DFT results

## IrPd2NiGe2 [#115], +1.6% uniaxial strain along [001], other dimensions held
PBE results
average nearest-neighbour interatomic distance: 2.472 Å
shortest bond length from Ge to its first coordination sphere: 2.467 Å
maximum distance from Ge to its first-shell neighbors: 2.761 Å

## PZT 50/50 (Pb2ZrTiO6) [#107], +1% biaxial strain in the (100) plane
PET-OMAD-S (machine-learned potential) results
strain energy: 1.644 meV/atom
average in-plane stress (tensile positive): 1.915 GPa